Computed values

BiSbTe3, ultrathin sheet by PBE+D3(BJ) → CBM effective mass 0.09 mₑ
GeBi3SbTe7 (space group P3m1), at 1 GPa by DFT-LDA → CBM effective mass 0.11 mₑ
MgZn6O7 (space group C2/m) by DFT (PBE) → CBM effective mass 0.19 mₑ
trigonal Cs3Bi2Br9, +4.5% [1-100] uniaxial strain by DFT (PBEsol) → CBM effective mass 0.38 mₑ